Computed values

| Crystal | Space group | Theory | Result |
|---|---|---|---|
| Cr$_4$Hf$_4$Si$_7$ | I4/mmm, no. 139 | r2SCAN meta-GGA | Hf 5d orbital occupancy per atom 3.2; E$_F$-referenced center of mass of the occupied Hf 5d partial DOS -2.85 eV; Cr 3d orbital occupancy per atom 5.3; E$_F$-referenced center of mass of the occupied Cr 3d partial DOS -2.46 eV; Si 3p orbital occupancy per atom 2.9; E$_F$-referenced center of mass of the occupied Si 3p partial DOS -3.80 eV |
| Sn$_3$InAg$_4$Sr$_2$ | P$\bar{4}$m2, no. 115 | r2SCAN meta-GGA | Ag 4d orbital occupancy per atom 9.8; E$_F$-referenced center of mass of the occupied Ag 4d partial DOS -5.09 eV; In 5s orbital occupancy per atom 1.4; E$_F$-referenced center of mass of the occupied In 5s partial DOS -5.37 eV; In 5p orbital occupancy per atom 2.4; E$_F$-referenced center of mass of the occupied In 5p partial DOS -2.67 eV |
| SmCoIn5 | P4/mmm | r2SCAN meta-GGA | In 5p orbital occupancy per atom 2.0; E$_F$-referenced center of mass of the occupied In 5p partial DOS -3.29 eV |
| UTlLiSe$_3$ | Cmcm, no. 63 | r2SCAN+rVV10 | Tl 6s orbital occupancy per atom 1.9; centroid of the occupied Tl 6s PDOS (E$_{VBM}$ = 0) -4.72 eV; Tl 6p orbital occupancy per atom 0.9; U 6d orbital occupancy per atom 2.4; U 5f orbital occupancy per atom 2.9; centroid of the occupied U 5f PDOS (E$_{VBM}$ = 0) -0.68 eV |
| C17H16N4 | Pc | r2SCAN+rVV10 | C 2p orbital occupancy per atom 2.8; centroid of the occupied C 2p PDOS (E$_{VBM}$ = 0) -5.39 eV; H 1s orbital occupancy per atom 0.7; centroid of the occupied H 1s PDOS (E$_{VBM}$ = 0) -5.68 eV; N 2p orbital occupancy per atom 3.4; centroid of the occupied N 2p PDOS (E$_{VBM}$ = 0) -4.24 eV |
| Ca$_5$GeBi$_2$ | Pnma, no. 62 | r2SCAN+rVV10 | Ge 4s orbital occupancy per atom 1.7; centroid of the occupied Ge 4s PDOS (E$_{VBM}$ = 0) -7.38 eV; Ge 4p orbital occupancy per atom 4.5; centroid of the occupied Ge 4p PDOS (E$_{VBM}$ = 0) -0.91 eV; Bi 6s orbital occupancy per atom 1.8; centroid of the occupied Bi 6s PDOS (E$_{VBM}$ = 0) -10.24 eV |
| CsAmTe2 | R-3m | r2SCAN+rVV10 | Cs 5p orbital occupancy per atom 6.0; E$_F$-referenced center of mass of the occupied Cs 5p partial DOS -8.83 eV; Am 6d orbital occupancy per atom 1.9; Am 5f orbital occupancy per atom 6.5; E$_F$-referenced center of mass of the occupied Am 5f partial DOS -0.70 eV; Te 5s orbital occupancy per atom 1.7 |
| C$_{16}$H$_{12}$ClNO$_3$ | P$\bar{1}$, no. 2 | r2SCAN+rVV10 | N 2p orbital occupancy per atom 3.6; centroid of the occupied N 2p PDOS (E$_{VBM}$ = 0) -6.13 eV; Cl 3p orbital occupancy per atom 5.1; centroid of the occupied Cl 3p PDOS (E$_{VBM}$ = 0) -3.46 eV |
| Na3Fe(AsO4)(BO3) | P21/m | r2SCAN+U | As 4p orbital occupancy per atom 1.2; centroid of the occupied As 4p PDOS (E$_{VBM}$ = 0) -5.61 eV; O 2p orbital occupancy per atom 5.1; centroid of the occupied O 2p PDOS (E$_{VBM}$ = 0) -2.99 eV |
| SnIn$_2$Pd$_3$Sc$_3$ | Amm2, no. 38 | r2SCAN meta-GGA | Sc 3d orbital occupancy per atom 1.7; E$_F$-referenced center of mass of the occupied Sc 3d partial DOS -1.98 eV; Pd 4d orbital occupancy per atom 9.3; E$_F$-referenced center of mass of the occupied Pd 4d partial DOS -3.50 eV; In 5s orbital occupancy per atom 1.2; E$_F$-referenced center of mass of the occupied In 5s partial DOS -5.98 eV |
| CoTiSc | P$\bar{6}$2m, no. 189 | r2SCAN meta-GGA | Sc 3d orbital occupancy per atom 1.9; E$_F$-referenced center of mass of the occupied Sc 3d partial DOS -1.60 eV; Ti 3d orbital occupancy per atom 3.0; E$_F$-referenced center of mass of the occupied Ti 3d partial DOS -1.56 eV; Co 3d orbital occupancy per atom 7.9; E$_F$-referenced center of mass of the occupied Co 3d partial DOS -1.73 eV |
| PtRhHfSc | F$\bar{4}$3m, no. 216 | r2SCAN meta-GGA | Pt 5d orbital occupancy per atom 8.9; E$_F$-referenced center of mass of the occupied Pt 5d partial DOS -4.36 eV |
| InMoO4 | Cmmm | r2SCAN+U | In 5s orbital occupancy per atom 0.5; centroid of the occupied In 5s PDOS (E$_{VBM}$ = 0) -6.05 eV; In 5p orbital occupancy per atom 0.6; centroid of the occupied In 5p PDOS (E$_{VBM}$ = 0) -4.59 eV; Mo 4d orbital occupancy per atom 3.4; centroid of the occupied Mo 4d PDOS (E$_{VBM}$ = 0) -4.30 eV |
| TiRhBi | F-43m | r2SCAN meta-GGA | Bi 6p orbital occupancy per atom 3.6; centroid of the occupied Bi 6p PDOS (E$_{VBM}$ = 0) -3.33 eV |
| Sr2Ag4SbAs3 | P-4m2 | r2SCAN meta-GGA | As 4s orbital occupancy per atom 1.8; E$_F$-referenced center of mass of the occupied As 4s partial DOS -10.87 eV; As 4p orbital occupancy per atom 4.3; E$_F$-referenced center of mass of the occupied As 4p partial DOS -2.82 eV |
| La3Ge2 | P4/mbm | r2SCAN meta-GGA | La 5d orbital occupancy per atom 2.1; E$_F$-referenced center of mass of the occupied La 5d partial DOS -1.47 eV; La 4f orbital occupancy per atom 0.1; E$_F$-referenced center of mass of the occupied La 4f partial DOS -1.15 eV; Ge 4s orbital occupancy per atom 1.4; E$_F$-referenced center of mass of the occupied Ge 4s partial DOS -7.96 eV |
| Ru2Ir | Cmcm | r2SCAN meta-GGA | Ru 4d orbital occupancy per atom 7.1; E$_F$-referenced center of mass of the occupied Ru 4d partial DOS -3.43 eV; Ir 5d orbital occupancy per atom 7.8; E$_F$-referenced center of mass of the occupied Ir 5d partial DOS -4.10 eV |
| Ir$_2$CrScSb$_2$ | Pmn2$_1$, no. 31 | r2SCAN meta-GGA | Sb 5s orbital occupancy per atom 1.6; E$_F$-referenced center of mass of the occupied Sb 5s partial DOS -10.11 eV; Sb 5p orbital occupancy per atom 3.5; E$_F$-referenced center of mass of the occupied Sb 5p partial DOS -3.79 eV |
| Cr2NiRh2 | C2/m | r2SCAN meta-GGA | Cr 3d orbital occupancy per atom 4.9; E$_F$-referenced center of mass of the occupied Cr 3d partial DOS -2.20 eV; Ni 3d orbital occupancy per atom 8.8; E$_F$-referenced center of mass of the occupied Ni 3d partial DOS -1.90 eV; Rh 4d orbital occupancy per atom 8.3; E$_F$-referenced center of mass of the occupied Rh 4d partial DOS -3.11 eV |
| CaEuPBr | R3m | r2SCAN+rVV10 | Br 4p orbital occupancy per atom 5.5; E$_F$-referenced center of mass of the occupied Br 4p partial DOS -5.97 eV |
| In$_2$RhZr | I4/mmm, no. 139 | r2SCAN meta-GGA | Zr 4d orbital occupancy per atom 3.0; E$_F$-referenced center of mass of the occupied Zr 4d partial DOS -2.53 eV; Rh 4d orbital occupancy per atom 8.3; E$_F$-referenced center of mass of the occupied Rh 4d partial DOS -2.84 eV; In 5s orbital occupancy per atom 1.1; E$_F$-referenced center of mass of the occupied In 5s partial DOS -6.14 eV |
| BaZnBiF | P4/nmm | r2SCAN+rVV10 | Bi 6p orbital occupancy per atom 4.6; E$_F$-referenced center of mass of the occupied Bi 6p partial DOS -2.30 eV; F 2p orbital occupancy per atom 5.7; E$_F$-referenced center of mass of the occupied F 2p partial DOS -6.24 eV |
| In$_8$Mg$_2$Ca | C2/m, no. 12 | r2SCAN meta-GGA | In 5s orbital occupancy per atom 1.3; E$_F$-referenced center of mass of the occupied In 5s partial DOS -4.94 eV; In 5p orbital occupancy per atom 2.1; E$_F$-referenced center of mass of the occupied In 5p partial DOS -3.16 eV |
| BaIr4S8 | C2/m | r2SCAN meta-GGA | Ba 5p orbital occupancy per atom 6.0; centroid of the occupied Ba 5p PDOS (E$_{VBM}$ = 0) -13.34 eV; Ir 5d orbital occupancy per atom 7.5; centroid of the occupied Ir 5d PDOS (E$_{VBM}$ = 0) -2.96 eV; S 3p orbital occupancy per atom 4.5; centroid of the occupied S 3p PDOS (E$_{VBM}$ = 0) -3.98 eV |
| C$_8$H$_7$IO | Cc, no. 9 | r2SCAN+rVV10 | I 5p orbital occupancy per atom 4.9; centroid of the occupied I 5p PDOS (E$_{VBM}$ = 0) -1.27 eV |
| AlPd$_8$Si$_2$ | C2/m, no. 12 | r2SCAN meta-GGA | Pd 4d orbital occupancy per atom 9.3; E$_F$-referenced center of mass of the occupied Pd 4d partial DOS -3.19 eV; Al 3p orbital occupancy per atom 2.1; E$_F$-referenced center of mass of the occupied Al 3p partial DOS -3.42 eV; Si 3p orbital occupancy per atom 2.6; E$_F$-referenced center of mass of the occupied Si 3p partial DOS -4.64 eV |
| chalcopyrite ZnGeN$_2$ | - | r2SCAN meta-GGA | Zn 3d orbital occupancy per atom 10; centroid of the occupied Zn 3d PDOS (E$_{VBM}$ = 0) -5.31 eV; Ge 4s orbital occupancy per atom 0.9; centroid of the occupied Ge 4s PDOS (E$_{VBM}$ = 0) -10.40 eV; Ge 4p orbital occupancy per atom 1.2; centroid of the occupied Ge 4p PDOS (E$_{VBM}$ = 0) -4.60 eV |
| C$_{12}$H$_{22}$Co$_5$O$_{14}$ | P$\bar{1}$, no. 2 | r2SCAN+rVV10 | O 2p orbital occupancy per atom 4.9; centroid of the occupied O 2p PDOS (E$_{VBM}$ = 0) -5.21 eV |
| Pd$_6$GeSi$_2$ | P$\bar{6}$2m, no. 189 | r2SCAN meta-GGA | Si 3p orbital occupancy per atom 2.7; E$_F$-referenced center of mass of the occupied Si 3p partial DOS -4.28 eV |
| Fe$_2$TlNaI$_8$ | C2/m, no. 12 | r2SCAN+U+rVV10 | Tl 6s orbital occupancy per atom 2.0; centroid of the occupied Tl 6s PDOS (E$_{VBM}$ = 0) -3.96 eV; Tl 6p orbital occupancy per atom 0.9; Fe 3d orbital occupancy per atom 6.1; centroid of the occupied Fe 3d PDOS (E$_{VBM}$ = 0) -5.59 eV; I 5p orbital occupancy per atom 5.4 |
| Rh$_5$NiLa$_8$ | I$\bar{4}$, no. 82 | r2SCAN meta-GGA | Rh 4d orbital occupancy per atom 8.4; E$_F$-referenced center of mass of the occupied Rh 4d partial DOS -2.34 eV |
| Pd$_2$NbTaB$_2$ | Amm2, no. 38 | r2SCAN meta-GGA | B 2p orbital occupancy per atom 2.6; E$_F$-referenced center of mass of the occupied B 2p partial DOS -4.99 eV |